Relaxed structures from a DFT study of gaseous CrO2(OH)(OiPr); name: hydroxo(isopropoxo)dioxochromium

They can include metastable forms and fragments. An ion may have rearranged or come apart. Learned potentials proposed many of the starting structures.

The neutral form of CrO2(OH)(OiPr) (3 C, 1 Cr, 8 H and 4 O atoms, singlet), relaxed in ωB97X-D3(BJ):
16
pbc="F F F"
Cr -1.442 -1.502 -0.307
O -2.003 -2.23 -1.547
O -2.542 -0.707 0.429
O -0.755 -2.652 0.826
H -0.453 -3.481 0.429
C 0.988 1.642 -1.031
C 0.101 0.811 -0.117
C 0.76 0.468 1.212
O -0.228 -0.399 -0.832
H 1.222 2.606 -0.555
H 0.481 1.837 -1.988
H 1.931 1.113 -1.235
H -0.851 1.34 0.069
H 1.025 1.391 1.75
H 0.086 -0.12 1.853
H 1.679 -0.117 1.044

The cation of CrO2(OH)(OiPr) (3 C, 1 Cr, 8 H and 4 O atoms, charge +1, doublet), relaxed in ωB97X-D3(BJ):
16
pbc="F F F"
Cr -1.417 -0.904 0.975
O -0.77 -0.9 2.359
O -0.911 -2.101 0.163
O -3.117 -0.843 1.007
H -3.628 -0.605 1.801
C 0.532 0.39 -1.861
C 0.505 0.89 -0.289
C 1.616 0.258 0.513
O -0.762 0.606 0.072
H 1.524 0.717 -2.203
H -0.277 0.88 -2.415
H 0.431 -0.703 -1.851
H 0.578 1.989 -0.431
H 2.589 0.588 0.123
H 1.535 0.579 1.564
H 1.574 -0.842 0.472

The anion of CrO2(OH)(OiPr) (3 C, 1 Cr, 8 H and 4 O atoms, charge -1, doublet), relaxed in ωB97X-D3(BJ):
16
pbc="F F F"
Cr -1.348 -1.744 -0.07
O -1.894 -1.712 -1.56
O -2.344 -1.265 1.071
O -0.526 -3.333 0.344
H 0.414 -3.139 0.447
C 1.552 1.023 -0.788
C 0.171 0.595 -0.289
C -0.266 1.405 0.934
O 0.212 -0.777 0.01
H 1.571 2.094 -1.056
H 1.833 0.432 -1.674
H 2.306 0.844 -0.003
H -0.559 0.781 -1.105
H -0.347 2.48 0.697
H -1.241 1.04 1.292
H 0.467 1.277 1.749

The neutral form of CrO(OH)(OiPr) (3 C, 1 Cr, 8 H and 3 O atoms, triplet), relaxed in ωB97X-D3(BJ):
15
pbc="F F F"
Cr 1.622 -0.925 -0.776
O 2.238 0.382 -1.327
O 2.611 -2.313 -0.255
H 3.549 -2.274 -0.043
C -1.404 0.902 -0.896
C -1.003 -0.118 0.163
C -0.398 0.531 1.404
O -0.087 -1.057 -0.391
H -2.16 1.598 -0.501
H -1.822 0.395 -1.778
H -0.524 1.487 -1.213
H -1.891 -0.704 0.46
H 0.485 1.134 1.129
H -1.125 1.199 1.892
H -0.09 -0.236 2.13

The cation of CrO(OH)(OiPr) (3 C, 1 Cr, 8 H and 3 O atoms, charge +1, doublet), relaxed in ωB97X-D3(BJ):
15
pbc="F F F"
Cr 1.459 -1.364 -0.784
O 1.027 -1.213 -2.227
O 2.317 -2.744 -0.303
H 2.616 -3.539 -0.778
C -1.284 0.611 -0.77
C -0.647 0.279 0.56
C -0.165 1.47 1.37
O 0.546 -0.573 0.344
H -2.194 1.203 -0.586
H -1.584 -0.295 -1.318
H -0.61 1.215 -1.397
H -1.292 -0.372 1.173
H 0.519 2.098 0.779
H -1.041 2.077 1.643
H 0.334 1.149 2.295

The anion of CrO(OH)(OiPr) (3 C, 1 Cr, 8 H and 3 O atoms, charge -1, quartet), relaxed in ωB97X-D3(BJ):
15
pbc="F F F"
Cr 1.594 -0.949 -0.84
O 2.087 0.445 -1.543
O 2.828 -2.267 -0.307
H 3.39 -2.047 0.441
C -1.398 0.94 -0.871
C -1.028 -0.161 0.131
C -0.339 0.438 1.365
O -0.243 -1.137 -0.481
H -2.039 1.715 -0.412
H -1.934 0.5 -1.728
H -0.473 1.406 -1.25
H -1.973 -0.64 0.479
H 0.579 0.969 1.056
H -0.995 1.153 1.894
H -0.056 -0.365 2.065
